{"compound": "LiHfIrSi", "space_group": "F-43m", "method": "PET-MAD-S 1.6+D3(BJ) (machine-learned potential)", "bulk modulus B [GPa]": 164}
{"compound": "Bi₃GaMn₂", "space_group": "P4̄m2, #115", "method": "DFT (r2SCAN)", "softest optical mode frequency at q = 0 (negative if unstable) [1/cm]": -33.55}
{"compound": "RhRbO₂", "space_group": "R3̄m, #166", "method": "DFT-PBEsol", "remark": "doubtful", "electron effective mass [m_0]": 1.64}
{"compound": "PtRh₃", "space_group": "Pm3̄m, #221", "method": "rev-vdW-DF2", "near-Fermi-level density of states (DOS, window half-width ≈ 0.2 eV) [states/eV per atom]": 1.626, "mean carrier speed at the Fermi energy [10⁵ m/s]": 4.041, "energy difference ΔE with respect to the I4/mmm phase [meV atom⁻¹]": 3.45}
{"compound": "NiPdMg₂", "space_group": "P4/mmm, #123", "method": "hybrid DFT (HSE06)", "computed band-gap energy [eV]": 0.0}
{"compound": "Al3BN2P2", "space_group": "Cm", "system": "on the lattice of Al3BN2As2", "method": "HSE03", "computed minimum direct energy gap [eV]": 1.066}
{"compound": "WMnB₄", "space_group": "Immm, #71", "method": "HISS", "remark": "doubtful: the cell and its end members may not have kept one structure", "enthalpy of mixing ΔH_mix from the P6/mmm end members MnB₂ and WB₂ [meV atom⁻¹]": -106.4}
{"compound": "PdFe₄Ti", "space_group": "F4̄3m, #216", "method": "MACE-MPA-0 (machine-learned potential)", "volume [Å3/atom]": 13}
{"compound": "Zn₂ScGe", "space_group": "P4/mmm, #123", "method": "DFT-PBEsol", "remark": "without LO-TO splitting", "ω_max(Γ) [1/cm]": 277}
{"compound": "Cd₄PbTeSe₄", "space_group": "Cm, #8", "method": "PET-MAD-S 1.6+D3(BJ) (machine-learned potential)", "bulk modulus B [GPa]": 27}
{"compound": "orthorhombic perovskite MgTiO3", "space_group": "Pnma", "method": "DFT (r2SCAN)", "softest optical mode frequency at q = 0 (negative if unstable) [1/cm]": -144.1, "mean clamped-ion dielectric constant": 5.574, "static refractive index n(0) averaged over directions": 2.361, "experiment": "MgTiO3 (geikielite (hexagonal), R-3): refractive index 2.19 (mean index)"}
{"compound": "Ni₃Ca₂As", "space_group": "R3̄m, #166", "method": "SevenNet-l3i5 (machine-learned potential)", "volume [Å3/atom]": 16}